Computed values

Compound	Case	Method	¹⁷O hyperfine coupling (A_xx + A_yy + A_zz)/3 [MHz]	Anisotropic part b of the ¹⁷O hyperfine interaction (A∥ = a_iso + 2b) [MHz]	¹⁷O quadrupolar coupling constant C_Q [MHz]	EFG asymmetry parameter η	net unpaired spin inside the atomic Voronoi polyhedron [electrons]	Local p-channel spin population (PAW-sphere projection) [electrons]
m-HfO2	Hf interstitial, charge +3, spin 1/2, about C1 symmetry, nucleus: O with 4 Hf at 2.03 to 2.29 Å, 4.29 Å from the atom with the most spin	hybrid DFT (HSE06)	-0.98	-3.28	1.22	0.57	0.025	0.011